Calculated properties

formula  space group  case  method  remark  result
InScN$_2$  P3m1, trigonal  neutral nitrogen vacancy (V$_{\mathrm{N}}$) (next to 3 In and 1 Sc), under -2% of biaxial strain in the (0001) plane, 36-atom cell, from the pure elements  r²SCAN  doubtful: it includes the strain energy of another functional's geometry  formation energy 2.20 eV
TaS2  R-3m  sheet, 4 layers  optB88-vdW  -  cleavage energy 0.55 J/m2
Bi$_3$SbTe$_6$  Cm, monoclinic  two-dimensional crystal, 2 layers  PBE+D3(BJ)  -  calculated band gap 0.49 eV
orthorhombic nickel monosilicide(100) surface  Pnma, orthorhombic  7.8 Å film  SevenNet-l3i5 (machine-learned potential)  -  surface energy 1.90 J/m2